Calculated properties

Within DFT-r2SCAN, Mg23 Pt1 Y6 in Fm3̄m is found to have a minimum yttrium–platinum bond distance d_min of 2.81 Å and a Mg–Mg nearest-neighbor distance of 2.92 Å.

Within r2SCAN+rVV10, Cl6 N1 S2 Sb1 in Immm is found to have a minimum nitrogen–sulfur bond distance d_min of 1.49 Å and a minimum antimony–chlorine bond distance d_min of 2.38 Å.

Br5 Ca1 Cd1 Tl1 in C2/c was studied in r2SCAN+rVV10, where its minimum cadmium–bromine bond distance d_min equals 2.60 Å, its minimum calcium–bromine bond distance d_min equals 2.79 Å and its minimum thallium–bromine bond distance d_min equals 3.20 Å.

ordered MnRh₂Ga₀.₅Al₀.₅ in P4/mmm was studied in DFT-r2SCAN, where its minimum manganese–rhodium bond distance d_min equals 2.60 Å, its minimum rhodium–aluminum bond distance d_min equals 2.60 Å and its minimum rhodium–gallium bond distance d_min equals 2.61 Å.

Within DFT-r2SCAN, κ-Hf₉W₄S is found to have a minimum hafnium–sulfur bond distance d_min of 2.68 Å, a W–W nearest-neighbor distance of 2.71 Å and a minimum hafnium–tungsten bond distance d_min of 2.88 Å.

Within DFT-r2SCAN, Ir2 Mg1 Sc2 in Immm is found to have an Ir–Ir nearest-neighbor distance of 2.58 Å, a minimum magnesium–iridium bond distance d_min of 2.63 Å and a minimum scandium–iridium bond distance d_min of 2.73 Å.

Within r2SCAN+rVV10, CsAs2S4 in P-1 is found to have a S–S nearest-neighbor distance of 2.10 Å, a minimum arsenic–sulfur bond distance d_min of 2.23 Å and a minimum cesium–sulfur bond distance d_min of 3.39 Å.

Br2 Fr2 Mn1 O6 V2 in Cmm2 was studied in r2SCAN+U, where its minimum vanadium–oxygen bond distance d_min equals 1.62 Å, its minimum manganese–oxygen bond distance d_min equals 2.03 Å, its minimum manganese–bromine bond distance d_min equals 2.59 Å and its minimum francium–oxygen bond distance d_min equals 3.26 Å.

Within r2SCAN+rVV10, ordered K₀.₅Na₀.₅InBr₄ in I4̄m2 is found to have a minimum indium–bromine bond distance d_min of 2.51 Å, a minimum sodium–bromine bond distance d_min of 3.16 Å and a minimum potassium–bromine bond distance d_min of 3.22 Å.

Within DFT-r2SCAN, Cs1 O8 in C2/m is found to have an O–O nearest-neighbor distance of 1.23 Å and a minimum cesium–oxygen bond distance d_min of 3.28 Å.

Within r2SCAN+rVV10, At2 Lu2 Si1 in R3̄m is found to have a minimum lutetium–silicon bond distance d_min of 2.81 Å and a minimum lutetium–astatine bond distance d_min of 3.18 Å.

Ir1 Ru1 Si2 Yb1 in I4̄m2 was studied in DFT-r2SCAN, where its minimum iridium–silicon bond distance d_min equals 2.37 Å, its minimum ruthenium–silicon bond distance d_min equals 2.37 Å and its minimum ytterbium–silicon bond distance d_min equals 3.17 Å.

Cu2TeS3 in Cc was studied in DFT-r2SCAN, where its minimum copper–sulfur bond distance d_min equals 2.27 Å and its minimum tellurium–sulfur bond distance d_min equals 2.39 Å.

Rh4 Sb2 Sr1 in P4₂/mnm was studied in DFT-r2SCAN, where its minimum rhodium–antimony bond distance d_min equals 2.64 Å and its minimum strontium–antimony bond distance d_min equals 3.13 Å.

Within DFT-r2SCAN, Ca3 O1 Si1 in Pnma is found to have a minimum calcium–oxygen bond distance d_min of 2.36 Å and a minimum calcium–silicon bond distance d_min of 3.10 Å.

Be1 K2 Se4 Sn1 in I4̄ was studied in r2SCAN+rVV10, where its minimum beryllium–selenium bond distance d_min equals 2.25 Å, its minimum tin–selenium bond distance d_min equals 2.55 Å and its minimum potassium–selenium bond distance d_min equals 3.24 Å.

Ba1 Pd1 Sn2 in R3̄m was studied in DFT-r2SCAN, where its minimum palladium–tin bond distance d_min equals 2.78 Å and its minimum barium–tin bond distance d_min equals 3.52 Å.

Within DFT-r2SCAN, In1 Ir1 Se3 in R3̄ is found to have a minimum iridium–selenium bond distance d_min of 2.50 Å and a minimum indium–selenium bond distance d_min of 2.67 Å.

Within r2SCAN+U, Co1 Mn5 O24 P6 in P1 is found to have a minimum phosphorus–oxygen bond distance d_min of 1.49 Å, a minimum manganese–oxygen bond distance d_min of 1.83 Å and a minimum cobalt–oxygen bond distance d_min of 1.88 Å.

NbRh2 in Pnma was studied in DFT-r2SCAN, where its minimum niobium–rhodium bond distance d_min equals 2.67 Å.

Mo1 Nb1 Ta2 Te8 in Imm2 was studied in r2SCAN+rVV10, where its minimum molybdenum–tellurium bond distance d_min equals 2.73 Å, its minimum niobium–tellurium bond distance d_min equals 2.79 Å and its minimum tantalum–tellurium bond distance d_min equals 2.79 Å.

Zn2(SO3)(SO4) in P-1 was studied in DFT-r2SCAN, where its minimum sulfur–oxygen bond distance d_min equals 1.43 Å and its minimum zinc–oxygen bond distance d_min equals 1.96 Å.

Within DFT-r2SCAN, Al1 F4 Li1 in C2/c is found to have a minimum aluminum–fluorine bond distance d_min of 1.78 Å and a minimum lithium–fluorine bond distance d_min of 1.85 Å.

Within r2SCAN+rVV10, C₈H₁₄N₆S₂Zn in P1̄ is found to have a minimum nitrogen–hydrogen bond distance d_min of 1.01 Å, a minimum carbon–hydrogen bond distance d_min of 1.09 Å, a minimum carbon–nitrogen bond distance d_min of 1.30 Å, a minimum carbon–sulfur bond distance d_min of 1.76 Å and a minimum zinc–nitrogen bond distance d_min of 2.07 Å.